## CsAgTe (Cmcm, orthorhombic)
r2SCAN+rVV10 results
volume: 41 Å³ per atom

## Li2Mg3SnP4 (P-42m)
r2SCAN results
volume: 21 Å³ per atom

## Hg3Zn3Se4S2 (Fdd2, orthorhombic)
r2SCAN+rVV10 results
volume: 24 Å³ per atom

## LiFeO2 (P63mc, hexagonal)
HSE06 results
volume: 9 Å³ per atom

## Tm2GaSiSe4 (P-3m1)
r2SCAN results
volume: 27 Å³ per atom

## Sn3O4 (P42/mbc, tetragonal)
r2SCAN+rVV10 results
volume: 16 Å³ per atom

## Ra2Pt (R3m, rhombohedral)
r2SCAN+rVV10 results
volume: 47 Å³ per atom

## Pt2GaSb (Pmmn, orthorhombic)
r2SCAN results
volume: 19 Å³ per atom